First-principles data

With r2SCAN meta-GGA, we obtain for a Ga atom (bonded to 4 O at 1.85 to 1.90 Å) (the higher in coupling of 2 such) in a-In-Ga-O (cation ratio In:Ga = 1:1) (sample 7, generated by quenching, no defect introduced) (remark: such values missed their lab check; a learned potential made the glass) a C_Q(⁷¹Ga) of 15.4 MHz and a η (EFG) of 0.32. Calculations on the SiH3Cl* → SiH2Cl* + H* elementary reaction on Si-terminated PtSi ((011) facet, axes b < a < c) with an Cl precoverage of 6.3 per nm² (periodic surface cell of 1.58 square nanometres) with r2SCAN+rVV10//rev-vdW-DF2 (remark: the same calculation in rev-vdW-DF2 missed its lab check on clean surfaces' barriers) yield a reaction barrier measured from the adsorbed reactant of 0.70 eV and an E_TS relative to the gas-phase reactant of 0.42 eV. With DFT (PBEsol), we obtain for the band of the bend of OH bonded to Hf and Zr (mixed with the Hf-O stretch of OH bonded to Hf and Zr; the lower in wavenumber of 2 such; one mode per cell) at the reacting site after the step O-H* + HfCl4 → O-HfCl3* + HCl on hydroxylated m-ZrO2(-111) (4.5 μ-OH per nm²) (slab model with a cell area of 1.3 nm²) (remark: not checked against measurements; the product may have lower forms; rough, from few k-points) a sum of the two in-plane components of the infrared intensity per cell of 78 km/mol. Calculations on gaseous CFCl3 (name: trichlorofluoromethane) with binary-encounter-Bethe (BEB) theory on G0W0 levels//ωB97X-D3(BJ) (remark: not checked against measurements) yield a total electron-impact ionization cross section at 100 eV of 12.0 Å², a total electron-impact ionization cross section at 200 eV of 9.70 Å², a total electron-impact ionization cross section at 500 eV of 5.75 Å² and a total electron-impact ionization cross section at 1000 eV of 3.50 Å². With BEEF-vdW + harmonic transition-state theory on rescaled rev-vdW-DF2 geometries and vibrations, we obtain for inward diffusion of H at the TiN(100) surface (from the most stable absorbed state of H at depth ≤ 2.15 Å to that at depth 2.15–4.3 Å, at 1.4 atoms/nm², tunneling ignored) (remark: not checked against measurements) a log₁₀ k (T = 200 °C, k in s⁻¹) of 2.1, a log₁₀ k (T = 300 °C, k in s⁻¹) of 4.1 and a log₁₀ k (T = 400 °C, k in s⁻¹) of 5.4. With r2SCAN meta-GGA, we obtain for the 13 non-hydroxyl O atoms (those within 4 Å of the defect) at interstitial H (charge -1; as a hydroxyl; nearest metals Ga at 2.5 Å, Ga at 2.7 Å, Ga at 3.1 Å, Ga at 3.3 Å and Ga at 3.3 Å) in a-Ga-Zn-O (cation ratio Ga:Zn = 2:1) (remark: not checked against measurements; a learned potential made the glass; metals trap two of the electrons; includes a lasting rearrangement of the glass; without the cell's charged background, about 0.2 eV higher per unit of positive charge) an average O 1s XPS binding-energy shift (initial-state approximation, referenced to the same atoms without the defect) of -0.18 eV. Calculations on a nearest-neighbor La_Zr–Ga_Hf pair in HfZrO4 (HZO) (space group No. 7) (polar orthorhombic phase, Hf and Zr in alternate (001) planes, charge -1, spin 1/2, about C1 symmetry, nucleus: Ga with 5 O at 1.89 to 2.10 Å, part of the defect, 2.69 Å from the atom with the most spin) with PBEsol on HSE06 geometries (remark: this charge is never the stable one) yield a ⁶⁹Ga nuclear quadrupole coupling eQV_zz/h of 14.8 MHz and a spin-up minus spin-down electron count in the atom's Voronoi cell of -0.003 electrons. With r2SCAN with half a core hole, we obtain for an O atom (neighbours Ga at 1.84 Å (which has 4 O), Ga at 1.89 Å (5 O), Ga at 2.22 Å (5 O); 3.43 Å from the defect) at an O vacancy (charge 0; the missing O was bonded to 3 Ga; nearest metals Ga at 1.5 Å, Ga at 1.6 Å, Ga at 2.6 Å, Ga at 3.5 Å and Zn at 3.5 Å) in a-In–Ga–Zn–O with cation ratio In:Ga:Zn = 1:4:1 (1 eV broadening applied, energy calibrant: measured ZnO peak) (remark: not checked against measurements; a learned potential made the glass) a cross section at the 1st of 3 maxima in the O K-edge NEXAFS spectrum of 0.83 Mb, a peak absorption cross section at the oxygen K edge (2nd peak out of 3) of 1.00 Mb and a photoabsorption cross-section σ at the 3rd of 3 O K-edge peaks of 0.46 Mb. Calculations on randomly placed I atoms on Ir sites in Ir (iridium) (space group No. 225) (5.8 defects per 100 lattice sites) with DFT (PBEsol) yield an atomic RMSD from ideal lattice sites of 0.08 angstrom and a largest principal strain against the perfect crystal at equal volume, in any cell, uncertain by up to 2 points of 0.1 %. Calculations on a nearest-neighbor Li_Ga–In_Ga pair in GaN (gallium nitride) (charge 0, spin 1, about C1 symmetry, nucleus: Ga with 4 N at 1.92 to 1.95 Å, 1.95 Å from the atom with the most spin) with HSE06 hybrid DFT (remark: the isotropic part lacks core polarization) yield a ⁶⁹Ga principal hyperfine coupling constant (smallest in magnitude) of -50.9 MHz, a middle principal value of A(⁶⁹Ga) by magnitude of -53.0 MHz and a gallium-69 hyperfine parameter along the principal axis of strongest coupling of -53.8 MHz. Calculations on a nearest-neighbor F_O–Ba_Hf pair in baddeleyite-type hafnia (3-fold Hf-coordinated O site, mean distance 2.08 Å, total magnetic moment 1 μB for q = +2 and 0 μB for q = +1) with HISS yield a ΔQ (+2/+1) of 3.78 amu^½ Å and a max. atomic displacement, +2/+1 of 0.21 angstrom. With HSE06//r2SCAN+rVV10, we obtain for a single In adatom on monolayer MoTe2 (remark: the same calculation in r2SCAN+rVV10 missed its lab check on barriers) a lowest hopping diffusion barrier of 0.144 eV. With rev-vdW-DF2, we obtain for CH3O adsorbed on the (111) surface of Rh precovered with 2.5 Me-amd per nm² (1.57 nm² cell, Me-amd: N,N'-dimethylacetamidinate) (remark: this method missed its lab check on clean surfaces) a formation energy relative to CH4(g), H2O(g) and H2(g) of 0.93 eV. With r2SCAN meta-GGA, we obtain for Nb self-diffusion along the Σ5 (310)[001] symmetric tilt grain boundary in bcc Nb (remark: this method missed its lab check) a total activation energy for diffusion along [001] of 0.15 eV. With optB88-vdW//rev-vdW-DF2, we obtain for H2* + Cl* → HCl* + H* on an Al-terminated NiAl(100) slab (remark: the same calculation in rev-vdW-DF2 missed its lab check; only an estimate, as no saddle converged; a reactant or product has no intact minimum) an activation barrier with respect to the separately adsorbed reactants of 1.57 eV. Calculations on the Ru_Ge defect in Ge (germanium) (at the measured lattice, charge -1, spin 1/2, about C3v symmetry, nucleus: Ge with 1 Ru at 2.37 Å and 3 Ge at 2.45 Å, 2.37 Å from the atom with the most spin) with HSE06 hybrid DFT (remark: sensitive to the k-mesh; rough, as it's sensitive to the k-mesh; the isotropic part lacks core polarization) yield a ⁷³Ge hyperfine principal value A_1 (ordered by increasing magnitude) of -43.4 MHz, a ⁷³Ge hyperfine principal value A_2 (ordered by magnitude) of -43.4 MHz and a germanium-73 hyperfine interaction along the principal axis of strongest coupling of -49.7 MHz. Calculations on wurtzite-structure GaN with 33.3% of its cation sites occupied by Gd (-1% biaxially strained (0001) film, disorder represented by a single Ga32Gd16N48 SQS, concerted polarization flip through the flat-layered hexagonal structure) with DFT-LDA (remark: not checked against measurements) yield an activation barrier for ferroelectric switching of 387.6 meV per formula unit and an E_reversed − E_initial (dopants fixed in place) of 1.7 meV per formula unit. Calculations on the gas-phase reaction Ru(Me-amd)2 + H2O → Ru(OH)(Me-amd) + HMe-amd (Me-amd: N,N'-dimethylacetamidinato) with transition-state theory on ωB97M-V//PBE0-D3(BJ) (remark: not checked against measurements; the saddle lies below the separated products; the barrier from the reactants' complex may be much higher) yield a log10 of the reaction frequency per molecule (s⁻¹) in 100 Pa of co-reactant at 300 °C of -1.7 and a log10 of the reaction frequency per molecule (s⁻¹) in 100 Pa of co-reactant at 400 °C of 0.0. Calculations on near-interface Ga dangling bond (N3 backbonds) + SH, SiO2 on polar GaN (0.6 Å deep in GaN, interface 1, Ga-face (0001) GaN/SiO2) with HSE06 hybrid DFT (remark: one site in one model; the passivant also bonds to other atoms; its depth differs with its charge) yield a net magnetic moment (spin only) in charge state +2 of 0.00 μ_B. With r2SCAN meta-GGA, we obtain for an In atom (bonded to 6 O at 2.08 to 2.34 Å) in a-In-Zn-O (cation ratio In:Zn = 1:3) (sample 5, generated by quenching, no defect introduced) (remark: such values missed their lab check, which had only other elements; a learned potential made the glass) a QCC C_Q for In-115 of -218 MHz and a η (EFG) of 0.51. Calculations on an O atom (bonded to 2 Si at 1.61 to 1.64 Å with an angle of 132°; 4.2 Å from the defect's centre; 0.8 Å into the amorphous SiO2 from the Si0.75Ge0.25/SiO2 interface at the channel's upper face) at a Si vacancy with added 2 H (charge -1; spin moment 1 μB; 2.5 Å into the Si0.75Ge0.25 from the Si0.75Ge0.25/SiO2 interface at the channel's upper face) in a stack of HfO2 with an interfacial layer of SiO2 on Si0.75Ge0.25(001) strained to match silicon with r2SCAN ΔSCF on HSE06 geometries (remark: atoms' shifts narrowly missed their lab check; one small model of the interface; the alloy is an ordered stand-in; the mean of any spin-split line) yield an O 1s core-level shift relative to the same atom in the defect-free structure of -0.13 eV. With PBEsol ΔSCF on HSE06 geometries, we obtain for an N atom (bonded to 1 Si at 1.79 Å and 3 Ga at 1.98 to 2.03 Å; bonded to the added Si; 1.5 Å into the GaN from the interface at the Ga face (0001) of GaN) at a Ga dangling bond (backed by three N) with Si in place of the Ga (charge +1; spin moment 1 μB; 1.0 Å into the GaN from the interface at the Ga face (0001) of GaN) in a stack of GaN(0001) with an overlayer of Al2SiO5 (remark: atoms' shifts narrowly missed their lab check; one small model of the interface) a contribution of initial-state effects to the nitrogen 1s XPS shift compared with the same atom without the defect of 1.09 eV and a N 1s chemical shift due to final-state effects, relative to the same atom in the defect-free system of -0.05 eV. Calculations on the removal of one surface atom as CoCl2(g) on initially bare Co(0001), after adsorbing 14.3 Cl per nm² (0.63 nm² cell) with rev-vdW-DF2//r2SCAN+rVV10 (remark: not checked against measurements; a rebuilt layer, which a real surface needn't reach; an upper bound; its electronic state is in doubt) yield an E_rem, lowest value among the sites found, any ligands sourced from the surface of 1.09 eV. Calculations on one In adatom at the A step of Al(111), the step with a square microfacet with transition-state theory on r2SCAN+rVV10 (remark: this method missed its lab check on barriers) yield a hopping rate per path along the step edge, at its foot, at 25 °C of 3.4e+08 s⁻¹, a hopping rate per path along the step edge, at its foot, at 100 °C of 1.9e+09 s⁻¹, a hopping rate per path along the step edge, at its foot, at 250 °C of 1.4e+10 s⁻¹ and a hopping rate per path along the step edge, at its foot, at 400 °C of 4.3e+10 s⁻¹.